A (0001)-oriented surface of Pt2Te3 (space group #166) (terminated by Te over Pt, Te, Te and Pt) was studied in r²SCAN+rVV10, where its surface formation energy equals 0.25 J/m2.
The selenium vacancy in CuYSe2 (space group #12) (site 4i at 0.38 0 0.71) was studied in HSE06 hybrid DFT (remark: further charges may be stable), where its ε(2+/0) − E_v equals 0.81 eV and its E_c − ε(2+/0) equals 1.16 eV.
Within r²SCAN with HSE06 band edges, the aluminum vacancy in 2H delafossite copper(I) aluminate (in the growth that favours it most) (remark: further charges may be stable) is found to have a formation energy in the -2 charge state with the Fermi level at the valence band maximum of 6.00 eV and a formation energy in the -3 charge state with the Fermi level at the valence band maximum of 7.33 eV.
Within r2SCAN meta-GGA, the (101) surface of HoRh2Ge2 (space group I4/mmm) (ending in Rh over Ge and, on the other side, ending in Ho over Rh) is found to have an average surface formation energy of 1.69 J/m2 and a half the trace of the mean surface stress tensor (tensile positive) of 1.0 N/m.
A complex of the indium vacancy and a substitutional zinc impurity at the gallium site in CuAu-I ordered GaInAs2 (an ordered alloy) was studied in HSE06 hybrid DFT (remark: Zn_Ga–v_In(0) can rearrange into a lower defect; the host may rearrange around Zn_Ga–v_In(0); v_In can rearrange into a lower defect), where its pairing energy (Zn_Ga^- + V_In^0 + h⁺ -> (Zn_Ga–V_In)^0, > 0 is attractive) equals 1.00 eV.
Within r2SCAN meta-GGA, a random alloy of MgGe0.75Si0.25As2 (space group I-42d) is found to have an average germanium–arsenic nearest-neighbour (NN) separation of 2.44 angstrom and an average silicon–arsenic nearest-neighbour (NN) separation of 2.36 angstrom.
Within r²SCAN+rVV10 with HSE06 band edges, a substitutional nitrogen impurity at the phosphorus site in BaP3 (space group #12) (site 8j at 0.08 0.27 0.71, in the growth that favours it most) is found to have a formation energy in the +1 charge state with the Fermi level at the valence band maximum of 1.18 eV and a formation energy in the 0 charge state with the Fermi level at the valence band maximum of 1.35 eV.
Mg on Cu's site in BaCuScS3 (space group Cmcm) was studied in r²SCAN with HSE06 band edges, where its ε(+/0) − E_v equals 1.74 eV and its E_c − ε(+/0) equals 0.03 eV.
A substitutional arsenic impurity at the tellurium site in barium ditelluride (BaTe2) (space group #140) was studied in HSE06 hybrid DFT, where its ε(0/-) − E_v equals 0.33 eV and its E_c − ε(0/-) equals 0.79 eV.
Within r²SCAN with HSE06 band edges, magnesium on the cadmium site in CdMg4S5 (space group #119) (in the growth that favours it most) is found to have a formation energy in the +2 charge state with the Fermi level at the valence band maximum of 0.28 eV, a formation energy in the +1 charge state with the Fermi level at the valence band maximum of -0.03 eV and a formation energy in the 0 charge state with the Fermi level at the valence band maximum of 0.00 eV.
Zinc on the vanadium site in brannerite-type zinc metavanadate was studied in HSE06 hybrid DFT, where its ε(+/0) − E_v equals 0.30 eV and its E_c − ε(+/0) equals 3.52 eV.
Within r2SCAN meta-GGA, a (1 0 0)-oriented surface of Co2FeGe2 (space group #51) (terminated by half a plane of CoGe2 over FeCo) is found to have a shift of the outer Co atoms toward the vacuum, relative to the slab midplane of -0.26 angstrom.
Within r²SCAN with HSE06 band edges, an oxygen self-interstitial in RbZn2HP2O8 (space group #2) is found to have a ZPL of the conduction-band-to-defect transition (initial charge state -1) of 1.86 eV, a structural relaxation energy after a defect of charge -1 captures an electron of 1.72 eV, an avg. phonon energy (e⁻ capture at q = -1) of 81 meV and a classical nonradiative multiphonon (NMP) barrier for electron capture in charge state -1 of 0.00 eV.
Interstitial hydrogen in bulk Janus 2H-molybdenum sulfide selenide was studied in r²SCAN+rVV10 with HSE06 band edges, where its PL FWHM (300 K, hole capture, initial charge 0) equals 0.19 eV.
Within HSE06 hybrid DFT, a substitutional chlorine impurity at the oxygen site in ilmenite-type LN is found to have an ε(+/0) − E_v of 4.19 eV, an E_c − ε(+/0) of 1.31 eV, an ε(0/-) − E_v of 4.28 eV and an E_c − ε(0/-) of 1.22 eV.
A (0 0 1)-oriented surface of Bi2HoO4Cl (space group #123) (terminated by half a plane of Cl over Bi, from the bulk band edges) was studied in HSE06 hybrid DFT (remark: 4f levels left out), where its EA equals 4.92 eV.